Computed values

HSE06 ΔSCF on r2SCAN+rVV10 geometries gives a C atom (in C7H19HfN2O; bonded to 3 H and O) of the adsorbed product of the step O-Hf(NEtMe)3* + MeOH → O-Hf(NEtMe)2(OMe)* + HNEtMe (earlier: Hf(NEtMe)4 binds at O-H and loses NEtMe as HNEtMe) on (101) surface of α-cristobalite SiO<sub>2</sub> with a single-silanol density of 4.9 nm⁻² (coverage 0.61 per nm²) (remark: not checked against measurements; the product may have lower forms) a C 1s XPS chemical shift from C bound to 3 H and one O in gaseous methanol of -0.86 eV.